Calculated properties

Formula	Symmetry	System	Functional	Remark	Result
beta-gallium(III) oxide	C2/m	pair made of the Ga vacancy and a substitutional Zr impurity at the Ga site (V_{Ga}–Zr_{Ga}), on two Ga sites with 4 and 6 O neighbours (mean bond lengths 1.84 and 2.00 Å, respectively), total moment 1 μB at q = -1 and 0 μB at q = -2, metastable geometry at q = -1 and -2	r²SCAN	one charge is never the lowest (negative U); the host also self-traps holes; such barriers missed their lab check, and real ones can be far lower	classical barrier to hole trapping by the defect in charge state -2, from configuration-coordinate curves 0.11 eV; Marcus activation energy for hole capture by the defect in charge state -2 0.02 eV
amorphous InGaZnO4	-	O atom (neighbours Ga at 1.85 Å (which has 3 O), Zn at 1.87 Å (4 O), In at 2.05 Å (5 O); 3.52 Å from the defect) at an O vacancy holding one H (charge -1; as H on metal; the missing O was bonded to 1 In, 2 Ga and 1 Zn; nearest metals Zn at 1.9 Å, Ga at 1.9 Å, In at 2.5 Å, Ga at 2.9 Å and Ga at 3.1 Å)	LAK ΔSCF on r2SCAN geometries	not checked against measurements; a learned potential made the glass; it may ionize in a larger cell; metals trap two of the electrons, and in HSE06 such forms are almost never as stable as charge +1; includes a lasting rearrangement of the glass; without the cell's charged background, about 0.2 eV higher per unit of positive charge	EB(O 1s) − ⟨EB(O 1s, defect-free film)⟩ -0.56 eV
fluorinated monoclinic ZrO2(-111), with 18.0 F per nm²	-	ligand transfer F* + SOCl2 → Cl* + SOFCl, which hands Cl to a top Zr atom (originally bonded to 5 F and 3 O), 1.33 nm² cell	HSE06-D3(BJ)//r2SCAN+rVV10	not checked against measurements; other bonds change too; the ligand ends on another atom; the starting site has a lower form; the surface is metastable, as it has a lower form	ΔE (separated reactants → separated products) 0.19 eV
SiMe4 adsorbed on bare Pt(111)	-	undissociated, 0.94 molecules/nm²	r2SCAN+rVV10	-	substrate deformation energy E_def,sub 0.00 eV; E_def(adsorbate) 0.03 eV; E_int between the deformed adsorbate and surface -0.70 eV; nonlocal dispersion component of E_ads -0.45 eV
bilayer of WSiGeN4 (N-Si-N-W-N-Ge-N from the bottom) on WSiGeN4 (N-Ge-N-W-N-Si-N from the bottom) in AbBcBbA BcCaCcB stacking	-	sites labeled bottom to top, uppercase for anions and lowercase for cations	rev-vdW-DF2	not checked against measurements	E_VBM − E_vac (top side) -5.547 eV; conduction band edge Ec relative to the vacuum level on the upper side -4.046 eV
HfO2/SiO2 on Si0.5Ge0.5(001) strained to Si	-	Si dangling bond (backed by one Ge, one O and one Si) with added OH (charge 0; 0.2 Å into the amorphous SiO2 from the Si0.5Ge0.5/SiO2 interface at the channel's upper face; nearest its centre are O at 0.5 Å, H at 1.0 Å and Si at 1.3 Å) in a stack	PBEsol on HSE06 geometries	atoms' shifts narrowly missed their lab check; one small model of the interface; the alloy is an ordered stand-in	defect-induced initial-state ΔEB(Si 2p) for one atom at a distance of 3.3 Å from the defect center 0.06 eV; defect-induced initial-state ΔEB(O 1s) for one atom at a distance of 3.4 Å from the defect center 0.10 eV; defect-induced initial-state ΔEB(Si 2p) for one atom at a distance of 3.5 Å from the defect center -0.02 eV; defect-induced initial-state ΔEB(O 1s) for one atom at a distance of 3.5 Å from the defect center -0.04 eV; defect-induced initial-state ΔEB(O 1s) for one atom at a distance of 3.6 Å from the defect center -0.05 eV; defect-induced initial-state ΔEB(Si 2p) for one atom at a distance of 3.7 Å from the defect center 0.11 eV
substitutional W (for Al) at the NiAl(110)‖Ta(110) coincidence interface with bcc Ta	-	0.70 nm² of interface per solute atom, supercell with 2:3 surface cells, rotation angle 0°, in-plane strains in Ta of 0.1% and 0.1%	r²SCAN	this method missed its lab check; an idealized interface, with no sites tried inside the Ta; the conductor would break within itself first	solute-induced change in the work of separation per solute atom in the Rice-Wang model, solute on the NiAl side after fracture (negative = embrittling) 0.12 eV; shift in the work of separation per unit interface area due to segregation, for cleavage leaving the solute on NiAl 0.03 J/m2
w-aluminum nitride	-	substitutional Cr impurity at the Al site (Cr_{Al}), total magnetization (μB): 2 for q = +1, 3 for q = 0	HSE	such energies were too low in their lab check	vertical emission energy for radiative electron capture at charge state +1 2.21 eV; vertical photoionisation energy for electron release from charge state 0 3.98 eV; vertical photoluminescence energy for hole capture at charge 0 1.61 eV; vertical hole photoionization energy of the defect in charge state +1 3.39 eV
InGaZnO₄ (R3m) doped with tungsten to 7.7×10²⁰ atoms/cm³ (6.25% of the gallium sites)	-	layered host with Ga and Zn in separate planes, neutral periodic dopants, undoped r2SCAN lattice kept, Wyckoff site symmetry 3m, no SOC	r²SCAN	the same calculation in HSE06 missed its lab check; another form is close in energy, and other methods may prefer it	calculated Eg(charged) − Eg(neutral) for the undoped host with as many extra electrons in jellium -0.001 eV; upward shift of the absorption onset energy (pristine host, same electron density, uniform neutralising background) 1.007 eV; electron optical effective mass (undoped host, same electron concentration, jellium background) 0.390 m0; unscreened Drude plasma energy with the dopants replaced by jellium at the same free-electron density 1.65 eV
otherwise H-covered Si(001)-2×1	-	band of the symmetric Si-H stretch of SiH3 bonded to Si (one mode per cell) at the reacting site after the step SiH3CH3(g) → SiH3* + CH3* (at the two atoms of one dimer (bare Si and bare Si)), 2.4 nm² cell	rev-vdW-DF2	not checked against measurements; the product may have lower forms	absolute IR intensity A per cell (E-field perpendicular to the surface) 28 km/mol
Si₂H₆* + F* → SiH₃SiH₂* + HF* on Si-terminated tetragonal MoSi₂(112) at a precoverage of 14.5 F/nm²	-	simulation cell of 1.24 nm² in the surface plane	RPBE//rev-vdW-DF2	the layer has a lower arrangement that the search missed; the barrier may be too high, as the path starts above the reactants' lowest state; the surface itself rearranges; the layer rearranges into a higher form than its reference, and a lower one may exist; may include a further rebuilding of the surface	change in apparent activation energy relative to the clean surface, both measured from the gas phase 2.29 eV
β-Si₃N₄(0001) with 6.0 NH₂/nm² and 6.0 NH/nm²	-	band of the Si-N stretch of NH2 bonded to Si (mixed with the motion of the slab's own bonds; 4 modes per cell) at the reacting site after the step Mo(CO)6 → Mo(CO)5* + CO, lateral cell size 1.5 nm²	GGA-PBEsol	not checked against measurements; the product may have lower forms	absolute IR intensity A per cell (E-field perpendicular to the surface) 50 km/mol